Calculated properties

crystal & space group & method & remark & enthalpy of formation [eV per atom] \\
\hline
PtNi2Ga & P4/mmm & r2SCAN meta-GGA & - & -0.39 \\
ZrNiAgAl & P-3m1 & HSE06 hybrid DFT & - & -0.39 \\
BaCa$_2$I$_6$ & R$\bar{3}$m, #166 & r²SCAN+rVV10 & - & -2.14 \\
InNi$_3$Sn$_2$ & P6/mmm, #191 & DFT (PBEsol) & - & -0.30 \\
Sc$_2$Se$_3$ (scandium sesquiselenide) & R$\bar{3}$, #148 & DFT-LDA & doubtful: it includes the strain energy of another functional's geometry & -1.70 \\
CrFe$_4$Pt & F$\bar{4}$3m, #216 & HSE06 hybrid DFT & - & 0.01 \\
Ni3AuSn2 & P-3m1 & DFT (PBEsol) & - & -0.17 \\
F$_6$WZn & R$\bar{3}$, #148 & r²SCAN+rVV10 & - & -2.46 \\
IrTi$_2$V$_2$ & I4/mmm, #139 & DFT-LDA & - & -0.46 \\
Al$_2$Li$_2$Se$_3$Te & C2, #5 & SevenNet-0+D3(BJ) (machine-learned potential) & - & -0.98 \\
GeSi$_6$Sn & R3, #146 & HSE06 hybrid DFT & doubtful: it includes the strain energy of another functional's geometry & 0.22 \\
Hf$_6$InN$_2$Sc & Amm2, #38 & HSE06 hybrid DFT & - & -0.80 \\
Nb$_3$Pt$_4$Ta & Fmm2, #42 & DFT-LDA & doubtful: it includes the strain energy of another functional's geometry & -0.66 \\
As$_3$In$_4$P & Pm, #6 & PBEsol+D3 & - & -0.20 \\
C$_2$GeMgMo$_4$ & P$\bar{6}$m2, #187 & DFT (PBEsol) & - & -0.10 \\
Al$_3$Ga$_3$P$_4$Sb$_2$ & Pmm2, #25 & vdW-DF-C09 & doubtful: it includes the strain energy of another functional's geometry & -0.33 \\